compound; space group; case; theory; remark; result
one Pt atom on substrate-free monolayer 1H-MoTe₂ with one vacant Mo site; -; -; HSE06+rVV10 on r2SCAN+rVV10 geometries; the same calculation in r2SCAN+rVV10 missed its lab check; "binding energy at the most stable site, relative to the free atom (positive = bound) 8.22 eV; ΔE at the most stable site, relative to an adatom on the defect-free sheet -4.72 eV"
Si substituting for Ni at the Σ5 (210)[001] symmetric tilt grain boundary in CsCl-type NiAl; -; 2.73 solute atoms per nm²; LAK + Landauer transport; "the same calculation in r2SCAN missed its lab check on pure metals' clean boundaries; may not be converged"; "solute contribution to the specific grain boundary resistance 0.216 fΩ m²; specific resistance (resistance × area) 1.07 fΩ m²; average reflection probability R 51.9 %; G/A (Landauer) 0.4869 ×10¹⁵ S/m²"
α-alumina; -; Al-site In, 1×10²⁰ cm⁻³ defects in the -2 charge state, In displaced from the lattice site on relaxation, without phonon–carrier scattering; r2SCAN + T-matrix and Boltzmann transport; "this method missed its lab check on dopants that give free carriers; the defect's scattering is probably a little low; may not be converged in the phonon mesh"; "κ_lat perpendicular to c at 300 K 24.9 W/m·K; κph(300 K) along c 25.7 W/m·K"
β-silicon nitride; P6₃/m, no. 176; Si-site Ag, lowest-energy structure taken separately for each charge; hybrid DFT (HSE06); not checked against measurements; "defect relaxation volume in charge state -3 at EF = E_VBM 16.7 Å³; charge-state -3 relaxation volume, Fermi level pinned to the conduction band edge 10.0 Å³; sensitivity of the defect formation energy to biaxial tensile strain in the (001) plane, charge state -3, electron chemical potential at the VBM -371 meV/%; strain derivative of the defect formation energy for uniaxial stress along [100] (tensile strain positive), charge state -3, EF at the VBM, minimum over defect orientations -158 meV/%; maximum strain derivative of the defect formation energy over orientations, uniaxial tension along [100], charge state -3, Fermi level at the VBM -9 meV/%"
diamond (carbon); -; Cl substitutional, charge -1, spin 1, about C2v symmetry, nucleus: C with 4 C at 1.53 to 1.54 Å, 3.72 Å from the atom with the most spin, mean of 4 alike; DD-PBE0 on HSE06 geometries; -; "¹³C Fermi contact term a 7.86 MHz; dipolar part of the ¹³C hyperfine interaction, (A∥ − A_iso)/2 0.59 MHz; N↑ − N↓ in the atom's Voronoi cell 0.010 electrons"
substitutional F on the O site in freestanding SnO monolayer; -; -; r2SCAN+rVV10; such values missed their lab check; "trap level Et − Ev (−/2−) 3.82 eV; trap depth Ec − Et (−/2−) -0.40 eV; vacuum-aligned ε(-1/-2) -2.03 eV"
amorphous oxide with a metal composition of In:Ga:Zn = 5:1:6; -; "Zn atom (bonded to 4 O; 3.78 Å from the defect) at interstitial H (charge +1; as a hydroxyl; nearest metals Zn at 2.4 Å, Zn at 2.5 Å, In at 2.5 Å, Zn at 2.5 Å and Ga at 2.6 Å)"; DFT (r2SCAN); "such values missed their lab check; a learned potential made the glass"; "electric quadrupole interaction constant C_Q(⁶⁷Zn) -16.5 MHz; electric field gradient asymmetry parameter 0.56"
titanium-doped In₂O₃ (Ia-3) with [Ti_In] = 1.9×10²¹ cm⁻³ (6.25% of that sublattice); -; uncharged dopants in a regular array, each next to 6 oxygen atoms, r2SCAN lattice as before doping, point symmetry 2 at the dopant, SOC ignored; TASK on r2SCAN geometries; "the same calculation in HSE06 missed its lab check; another form is close in energy, and other methods may prefer it; the band is ill-defined, so it's taken as rigid; dopant states pin the Fermi level, so the carrier count is an estimate"; "Fermi energy EF above the valence-band maximum (VBM) 4.181 eV; optical band gap widening 1.542 eV"